First-principles data

When Zn6Se2Te3S [C2] is calculated with optB86b-vdW, the D(E) averaged from about 0.4 eV below to about 0.4 eV above E_F is 0.294 states/eV per atom. We ran PBEsol on Sc6As2PSe3 [C2/m, No. 12] (-1.2% uniaxial strain along [100]) and found that its D(E) averaged from about 0.4 eV below to about 0.4 eV above E_F is 0.393 states/eV per atom, its strain energy is 1.321 meV per atom and its uniaxial stress σ (positive in tension) is -1.816 GPa. When GaBNSb [Cm, No. 8] is calculated with r2SCAN, the D(E) averaged from about 0.4 eV below to about 0.4 eV above E_F is 0.118 states/eV per atom. We ran PBEsol on Nb2WPt [Immm] and found that its D(E) averaged from about 0.4 eV below to about 0.4 eV above E_F is 1.003 states/eV per atom and its highest phonon frequency at q = 0 for the cell used in the calculation is 226.5 cm-1. We ran r2SCAN on LaHf2Zn3In6 [C2/m, No. 12] and found that its D(E) averaged from about 0.4 eV below to about 0.4 eV above E_F is 0.330 states/eV per atom and its highest phonon frequency at q = 0 for the cell used in the calculation is 205.7 cm-1. When CoSiP2 [C2, No. 5] is calculated with LDA, the D(E) averaged from about 0.4 eV below to about 0.4 eV above E_F is 0.507 states/eV per atom. When Cd2TaAlB8 [P6/mmm, No. 191] is calculated with PBEsol, the D(E) averaged from about 0.4 eV below to about 0.4 eV above E_F is 0.183 states/eV per atom. We ran LAK on Mo2Ge [P-31m, No. 162] and found that its D(E) averaged from about 0.4 eV below to about 0.4 eV above E_F is 0.495 states/eV per atom. We ran r2SCAN on Hf5TiS6 [P-62m, No. 189] (-1% biaxial strain in the (0001) plane) and found that its D(E) averaged from about 0.4 eV below to about 0.4 eV above E_F is 0.129 states/eV per atom, its strain energy is 2.949 meV per atom and its avg. in-plane stress (+ = tension) is -2.858 GPa. We ran r²SCAN+D3(BJ)+SOC on Sc3Hf2ZrP6 [C2/m] and found that its D(E) averaged from about 0.4 eV below to about 0.4 eV above E_F is 0.339 states/eV per atom. We ran r2SCAN on Mg3WP3 [Cmcm, No. 63] and found that its D(E) averaged from about 0.4 eV below to about 0.4 eV above E_F is 0.281 states/eV per atom. When NbW3Mo6 [Amm2, No. 38] is calculated with optB86b-vdW, the D(E) averaged from about 0.4 eV below to about 0.4 eV above E_F is 0.542 states/eV per atom. We ran HISS+SOC on TaSe2 [P-6m2] (-3% biaxial strain in the (0001) plane, other dimensions held) and found that its D(E) averaged from about 0.4 eV below to about 0.4 eV above E_F is 0.440 states/eV per atom. When Ag3NiIn2 [Pm, No. 6] is calculated with BLYP (remark: doubtful), the D(E) averaged from about 0.4 eV below to about 0.4 eV above E_F is 0.412 states/eV per atom. We ran r2SCAN on Hf4In [Immm] and found that its D(E) averaged from about 0.4 eV below to about 0.4 eV above E_F is 0.892 states/eV per atom and its highest phonon frequency at q = 0 for the cell used in the calculation is 153.4 cm-1. When PrMn2Si2 [I4/mmm] is calculated with PBEsol+SOC, the D(E) averaged from about 0.4 eV below to about 0.4 eV above E_F is 1.639 states/eV per atom, the largest atomic spin magnetic moment is 1.645 μ_B and the maximum on-site orbital magnetic moment (absolute value) is 1.412 μ_B.